Simulation summary

formula, space group, case, functional, result
Zr5Te4, I4/m, "point defect Ca_{Zr} (12-fold site), 1 in 15", HSE03, mean density of states in a window of roughly ±0.4 eV centred on E_F 0.592 states/eV per atom
(001) Nb2W2Mo3 surface, C2/m, 14.1 Å film, GGA-PBEsol, surface energy γ 3.63 J/m^2